Calculated properties

Task: estimate the r²SCAN result for an O atom (bonded to 2 In and 1 Ga; 3.02 Å from the defect) at an O vacancy holding two H (charge +2; as one H on metal and a hydroxyl; the missing O was bonded to 2 In and 1 Zn; nearest metals In at 2.1 Å, Zn at 2.1 Å, In at 2.2 Å, Ga at 2.9 Å and Zn at 3.4 Å) in InGaZnO4 quenched into the amorphous state at 3 K ps⁻¹ (remark: such values missed their lab check; a learned potential made the glass).
Answer: ¹⁷O NMR quadrupolar coupling parameter C_Q 5.09 MHz and electric field gradient asymmetry parameter 0.26